DFT results

According to LC-ωPBE-D3(BJ)/SMD//B3LYP-D4, the aqueous cleavage of the Si-O bond of Si(OH)2-O in the ring Si(OH)2O(SiH2O)2 (a cluster model of strained SiO2) by OH⁻ with N(CH3)4⁺ (associative mechanism, 3 additional explicit waters, preformed etchant complex at 1 mol/L) (remark: this method missed its lab check) has a free energy of activation ΔG_act (25 °C, max. rise from reactants or any prior minimum) of 55.4 kJ/mol and a log10 of the per-bond transition state theory rate in s⁻¹ at 25 °C with 1 M preformed etchant complex of 3.1.

At the r2SCAN meta-GGA level, Sn on Ga's site at the As core of the Frank partial of vacancy type in GaAs (F-43m) (Burgers vector 1/3⟨111⟩, line along ⟨110⟩, fault plane (111), lowest core structure found, one defect per 16.0 Å of line) (remark: this method missed its lab check in Si; includes the potential of a charged line, which depends on the cell) shows a segregation energy to the dislocation with EF at VBM + 0.09 eV, sign chosen so that positive means attraction of 0.42 eV and a segregation energy to the dislocation with EF at VBM + 0.85 eV, sign chosen so that positive means attraction of 0.79 eV.

According to LAK on r2SCAN geometries, an O atom (bonded to 2 Ga and 1 Zn at 1.83 to 1.94 Å) in amorphous gallium-zinc oxide (5:1 Ga:Zn) (quenched structure 3, no defects) (remark: such values missed their lab check; a learned potential made the glass) has a ¹⁷O quadrupole coupling constant (C_Q) of 5.31 MHz.

According to r2SCAN+rVV10 with PBEsol's Born charges and ε∞, perovskite SrHfO3 with 2 Nd substituting for Sr and 1 Sr vacancy per 8 formula units (lowest-energy config. found, stress = 0, SG Pm, pseudocubic a ≤ b ≤ c, single domain, 0 K, const. strain) (remark: not checked against measurements) has a ΔD/(ε0 ΔE) along a between E = ±1 MV/cm of 26.6, an induced dipole moment per unit volume along a at 1 MV/cm (stiffer bias polarity) of 2.25 μC cm⁻², an energy storage density at 1 MV/cm along the a axis, in the stiffer sense of 1.11 J/cm³, an a-axis polarisation induced by a field of 1 MV/cm in the more polarisable sense of 2.28 μC cm⁻² and an ESD at 1 MV/cm along a (softer bias polarity) of 1.14 J/cm³.

At the DFT-LDA level, CaTiO3 perovskite, Ca site shared with 1 Bi and 1 K per 8 formula units (lowest-energy ordering sampled, stress-free Pm structure, pseudocubic axes labeled so that a ≤ b ≤ c) (remark: not checked against measurements; functionals give different space groups) shows a unit-cell edge length a of 3.775 Å, a b lattice parameter of 3.812 Å, a unit-cell edge length c of 3.830 Å and a V_cell/Z of 55.11 Å3.

At the r2SCAN meta-GGA level, Zn on Ga's site next to Zr on Ga's site in β-Ga2O3 (C2/m) (charge 0, on the Ga site with 6 O at 1.94 to 2.07 Å) (remark: such values missed their lab check) shows an O 1s initial-state CLS (binding-energy scale, perfect-crystal reference) of one atom at a distance of 1.3 Å from the defect centre of 0.06 eV, an O 1s initial-state CLS (binding-energy scale, perfect-crystal reference) of one atom at a distance of 1.6 Å from the defect centre of -0.20 eV, an O 1s initial-state CLS (binding-energy scale, perfect-crystal reference) of one atom at a distance of 2.4 Å from the defect centre of -0.36 eV, an O 1s initial-state CLS (binding-energy scale, perfect-crystal reference) of one atom at a distance of 2.5 Å from the defect centre of -0.30 eV, an O 1s initial-state CLS (binding-energy scale, perfect-crystal reference) of one atom at a distance of 2.6 Å from the defect centre of 0.28 eV and an O 1s initial-state CLS (binding-energy scale, perfect-crystal reference) of one atom at a distance of 2.7 Å from the defect centre of -0.02 eV.

According to r2SCAN+rVV10, the reaction O-SnCl3* + NH3 → O-SnCl2(NH2)* + HCl (co-reactant's ligand exchange; following O-H* + SnCl4 → O-SnCl3* + HCl; the grafted Sn is bonded to one O of the surface) on α-cristobalite SiO2(101) with 4.9 single silanols per nm² (1.63 nm² cell) has an E_HOMO (slab, vs. vacuum, after reaction, any gas product removed) of -7.81 eV, a lowest unoccupied eigenvalue of the final-state slab (E_vac = 0, any gas-phase product removed) of -3.20 eV and a post-step minus pre-step surface dipole moment per cell (outward positive, any released gas excluded) of 0.45 e Å.

According to PBE0-D3(BJ)/SMD//B3LYP-D4, Ge-Si bond breaking by acid hydrolysis (H3O⁺, aqueous) in the GeH(SiH3)2-SiH3 cluster model of SiGe (3 additional explicit water molecules, 1 M etchant, direct pathway without adduct formation) (remark: this method missed its lab check; ωB97M-V's barriers for Ge and SiGe are far above those from measured etch rates) has a free energy of activation ΔG_act (25 °C, max. rise from reactants or any prior minimum) of 203.9 kJ/mol and a log₁₀(k_TST/s⁻¹) per bond (25 °C, [etchant] = 1 M) of -22.9.

At the r2SCAN meta-GGA level, an O atom (bonded to 3 In and 1 Zn; 3.68 Å from the defect) at interstitial H (charge +1; as a hydroxyl; nearest metals Ga at 2.4 Å, In at 2.6 Å, Ga at 2.6 Å, In at 2.9 Å and In at 2.9 Å) in amorphous In-Ga-Zn oxide (In:Ga:Zn = 3:1:1) (remark: not checked against measurements; a learned potential made the glass; without the cell's charged background, about 0.2 eV higher per unit of positive charge; with the core hole its sign may differ) shows an initial-state oxygen 1s core-electron binding energy minus its mean value in the film without defects of -0.05 eV and an initial-state ΔBE(O 1s) vs. the same atom without the defect of 0.08 eV.

At the HSE06 hybrid DFT level, F on O's site next to Sc on Hf's site in HfO2 (Pca21) (charge -1, spin 1/2, on the O site with 3 Hf at a mean 2.10 Å, about C1 symmetry, nucleus: Hf with 6 O at 2.06 to 2.34 Å and 1 F at 2.32 Å, with the most spin) (remark: hardly checked against measurements for such a metal; this charge is never the stable one; the electron may be partly the host's own; the orbital term is left out, and may be large; the isotropic part lacks core polarization) shows an isotropic hyperfine coupling constant of ¹⁷⁷Hf of 3.18 MHz and a ¹⁷⁷Hf dipolar HFC A_dip (A∥ = A_iso + 2A_dip) of 6.02 MHz.

According to transition-state theory on RPBE//r2SCAN+rVV10, the etch step *PH + HCl(g) → Cl (on 1 Ga) + *PH-H (HCl splitting its H-Cl bond; once the site has reacted with 1 HCl) on bare GaP(110) (1.25 nm² cell) (remark: not checked against measurements) has a common logarithm of the reaction frequency per free site in s⁻¹ at 250 °C, gas supplied at 1 Torr of -2.8, a common logarithm of the reaction frequency per free site in s⁻¹ at 600 °C, gas supplied at 1 Torr of -0.4, a log10 of the rate coefficient in s⁻¹ for crossing the activation barrier from the adsorbed state, 25 °C of -0.9, a log10 of the rate coefficient in s⁻¹ for crossing the activation barrier from the adsorbed state, 250 °C of 5.1 and a log10 of the rate coefficient in s⁻¹ for crossing the activation barrier from the adsorbed state, 600 °C of 8.4.

According to DD-RSH-CAM, hafnium replacing germanium (HfGe) in α-GeSe (Pnma) (remark: a less sure level) has a classical activation barrier to radiationless hole capture at a centre of charge +1 of 0.59 eV.

According to harmonic transition-state theory on optB88-vdW//rev-vdW-DF2, the reaction CH3C(CH2)CH2* → tmm* + H* on Al-terminated NiAl(100) (tmm: trimethylenemethane) (remark: the same calculation in rev-vdW-DF2 missed its lab check on barriers) has a log10(kf/s⁻¹) at 200 °C of 5.7, a log10(kf/s⁻¹) at 300 °C of 7.0, a log10(kf/s⁻¹) at 400 °C of 7.9 and a base-10 logarithm of the per-site reverse rate constant in s⁻¹ at 300 °C and unit coverages of 0.5.

According to r2SCAN meta-GGA, cubic NbN (Fm-3m) (constant hydrostatic P = 8 GPa, tension ∥ [100], other σij relaxed, σ and ε referenced to the state under P alone) (remark: in r2SCAN the structure is unstable, or nearly so, even before it's strained) has a transverse strain along [010] at 1% tensile strain of -0.2 %, a transverse strain along [010] at 2.5% tensile strain of -0.4 %, a transverse strain along [010] at 5% tensile strain of -0.8 %, a transverse strain along [010] at 7.5% tensile strain of -1.3 %, a transverse strain along [010] at 10% tensile strain of -1.7 % and a transverse strain along [010] at 12.5% tensile strain of -2.0 %.

At the rev-vdW-DF2 level, the decomposition of adsorbed SiH2Cl2 to adsorbed SiHCl2 and adsorbed H on silicon-terminated TaSi2(10-12) with 11.8 preadsorbed silicon atoms per square nanometer (slab cell with a surface area of 1.53 nm²) (remark: this method missed its lab check on clean surfaces' barriers; it binds differently on the clean surface) shows a ΔETS relative to the clean surface (gas-phase reference for both) of 1.08 eV.

At the optB88-vdW//rev-vdW-DF2 level, the elementary step AlH2(ads) + CuCl(ads) → AlH2Cl(ads) + Cu(ads) on η2-CuAl(001) (Al/Cu termination, axes b < c < a) (remark: this method puts whole depositions too far uphill) shows a reaction energy relative to isolated adsorbed species, without coadsorbate interactions of 0.15 eV.